Simulation summary

Compound & Symmetry & System & Functional & Remark & Result \\
\hline
gaseous GaMe2(NH2)⁺ & - & doublet, cation of: amidodimethylgallium & ωB97X-D3(BJ) & - & q$_{Hirshfeld}$(Ga) 0.68 e; Hirshfeld charge per methyl ligand -0.02 e; Hirshfeld charge on the NH2 ligand 0.35 e; Hirshfeld spin population on the Ga atom 0.02; Hirshfeld spin population on each methyl ligand 0.03; Hirshfeld-integrated spin density on the amide (NH2) ligand 0.93 \\
α-aluminum fluoride & #167 & point defect Cr$_{\mathrm{i}}$, best-case growth conditions for incorporation, μ_Cr = 0 eV with the elemental standard state as zero & r2SCAN with HSE06 band edges & a lower state may be missing; an unsure finite-size correction; the guest may have taken a host atom's site; not checked against measurements & formation energy at the VBM for charge state +3 -11.94 eV \\
non-polar orthorhombic (Pbcn) HfO2 with Ti on 12.5% of the cation sites & - & stress-free, one quasi-random Hf28Ti4O64 cell & HSE06 on r2SCAN+rVV10 geometries & not checked against measurements & energy relative to the polar orthorhombic Pca2_1 phase -45.3 meV per formula unit \\
single Cu adatom at an A-type step on Cu(111) with 50% Ag in the edge row, at every other site & - & - & transition-state theory on r2SCAN+rVV10 & this method missed its lab check on barriers; the added element's arrangement is assumed; only a scale, as the barrier is under 3 kT & adatom jump rate per path on the terrace at 25 °C 1.6e+11 s⁻¹; adatom jump rate per path on the terrace at 100 °C 2.7e+11 s⁻¹; adatom jump rate per path on the terrace at 250 °C 4.7e+11 s⁻¹; adatom jump rate per path on the terrace at 400 °C 6.5e+11 s⁻¹ \\
polar o-HfO$_2$ with 3.12% of the cations replaced by Sr and 1.56% of the O sites left vacant as compensation & - & (111)-oriented film at +1% biaxial strain, single Hf$_{31}$SrO$_{63}$ special quasirandom structure & r2SCAN+rVV10 & not checked against measurements & mean static k value at fixed strain 22.0; κ along the surface normal of the film (static, fixed strain) 21.4; average high-frequency dielectric constant ε$_∞$ 4.67; static dielectric constant along the long a axis at fixed strain 19.6; static dielectric constant along b at fixed strain 23.3; static dielectric constant along the polar c axis at fixed strain 23.0 \\
amorphous indium zinc oxide with an atomic In:Zn ratio of 1:3 & - & In atom (with a share of the trapped electrons; neighbours O at 2.10, 2.10, 2.11 and 2.11 Å; nearest metal Zn at 2.95 Å; 2.48 Å from the defect) at an O vacancy (charge 0; the missing O was bonded to 2 In and 2 Zn; nearest metals In at 1.7 Å, Zn at 2.3 Å, In at 2.5 Å, Zn at 2.6 Å and Zn at 3.1 Å) & LAK on r2SCAN geometries & such values missed their lab check, which had only other elements; a learned potential made the glass; it may ionize in a larger cell; includes a lasting rearrangement of the glass & ¹¹⁵In quadrupolar coupling constant C_Q 153 MHz; η$_Q$ 0.84 \\
*SiHF$_2$ → *SiF$_2$ + *H over W(110) & - & - & rev-vdW-DF2 & this method missed its lab check & barrier height from the adsorbed reactant to the transition state 0.09 eV \\
Sr2GeN2 & Cmce & r2SCAN structure, axes a < b < c & DFT-HSE06 & its Fermi surface is small, so slight doping could change this greatly; this method found a gap on its coarse mesh, which may be false & ballistic-limit conductance per cross-sectional area, current crossing the (111) plane 0.0152 ×10¹⁵ S/m² \\
4H-SiC(0001) with bilayer-height steps and H termination away from the reaction site & - & reaction SiF4(g) → SiF3* + F* (dissociative adsorption) at two neighbouring atoms of a step's edge (bare C and bare C), surface supercell of 2.62 nm² & RPBE//r2SCAN+rVV10 & r2SCAN+rVV10 missed its lab check on barriers; a barrierless path may exist; a spin crossing wasn't calculated & E$_a$ (relative to the adsorbed state) 1.66 eV; energy of the transition state above the separated reactants 1.79 eV; reverse activation barrier E$_a$(rev) 1.83 eV; overall energy barrier (largest rise from any state to a later one) 1.79 eV \\
gas-phase ion-pair formation e⁻ + nPrSH → CH3CH2CH2S⁺ (rearranged) + H⁻ + e⁻ & - & parent molecule: 1-propanethiol & PBE0-D3(BJ)//ωB97X-D3(BJ) & not checked against measurements & minimum energy thermochemically required for the reaction at 0 K 9.85 eV \\
bare TiN(100) slab & - & reaction [C2H6N]* + HfCl4 → Cl* + [C2H6N]HfCl3* at a full inhibitor layer of bis(dimethylamino)dimethylsilane (bound by SiMe2(NMe2)2 → SiC4H12N* + C2H6N*; 1.1 per nm²), less one molecule per cell,, surface cell area 1.78 nm², p = 10 Pa & transition-state theory on r2SCAN+rVV10 & not checked against measurements; from a constrained structure, not a true saddle; the top lies beyond the product, and no barrier on the way was located; with estimated vibrations & log10 of the frequency factor for reaction of the adsorbed molecule in s⁻¹ at 250 °C 13.1 \\
TiO$_2$ in the rutile structure with Ge occupying 3 of the Ti sites in 8 formula units & - & one quasi-random cell, stress-free, space group C2/m, the ideal rutile cell's axes a ≤ b & DFT-PBEsol & the same calculation in r2SCAN+rVV10 missed its lab check; undoped rutile TiO2 comes out much too soft & a-axis soft-mode frequency 121 cm⁻¹; ω$_{soft}$ (E ∥ b) 121 cm⁻¹; soft-mode frequency along the c axis 209 cm⁻¹; soft-mode fraction of the ionic dielectric constant along a 0.26; Δε$_{soft}$/ε$_{ion}$ along b 0.26; c-axis soft-mode contribution normalized to the c-axis ionic dielectric constant 0.24 \\